Formula  Symmetry  Case  Functional  Result  expt.
monoclinic WZnO4  -  -  HSE06@PBE  calculated largest energy gap near the Fermi level 4.656 eV; calculated gap between the highest occupied and lowest unoccupied levels 4.656 eV  -
wurtzite AlAs(11-20)  -  film 10.1 angstroms in thickness  r2SCAN meta-GGA  ionization energy 5.73 eV  AlAs (F-43m): ionisation energy 6 eV
Al2PAs  R3m, No. 160  Ge at the As position, substitution level 1/7  DFT-LDA  substitution energy 2.03 eV  -
La2NCl3  Ibam, No. 72  -  DFT (PBEsol)  calculated largest energy gap near the Fermi level 3.284 eV; calculated gap between the highest occupied and lowest unoccupied levels 3.284 eV  -
NaS  P31m  neutral S vacancy (site 2 of 2), 36-atom cell  DFT (PBE)  calculated largest energy gap near the Fermi level 1.174 eV; calculated gap between the highest occupied and lowest unoccupied levels 1.174 eV  -
Nb2TaC3  P-3m1, No. 164  Sb at the Nb position, substitution level 1/8  DFT (PBEsol)  density of states within about 0.4 eV of the Fermi energy 0.308 states/eV per atom  -
ZnHgSSe(11-20)  P3m1, No. 156  film 8.1 angstroms in thickness  DFT (PBEsol)  calculated VBM–CBM gap 1.39 eV  -
Cu  Fm-3m  (110) surface, 9.0 Å film  MEAM (force field)  surface formation energy 1.41 J/m2  Cu (fcc, Fm-3m): mean surface energy 1.75 J/m²